Calculated properties

Task: estimate the r²SCAN+U result for CaY3Ti4O12 (space group P1).
Answer: N_V (300 K) 3.6e+20 cm⁻³

Q: What does r2SCAN give for LiAg₂PbF₈ (space group P1)?
A: The N_V (300 K) is 7.8e+20 cm⁻³, the spacing between the uppermost valence band and the next one of like spin is 0.19 eV and the energy distance to the opposite-spin VBM is 0.20 eV.

Task: estimate the r²SCAN+U result for Rb₂MgCrF₆ (space group I4/mmm).
Answer: N_V (300 K) 1.9e+21 cm⁻³ and spacing between the uppermost valence band and the next one of like spin 0.82 eV

Q: What does r²SCAN+rVV10 give for RbAgOsCl₆ (space group P1)?
A: The N_V (300 K) is 2.2e+20 cm⁻³, the spacing between the uppermost valence band and the next one of like spin is 0.17 eV and the energy distance to the opposite-spin VBM is 0.05 eV.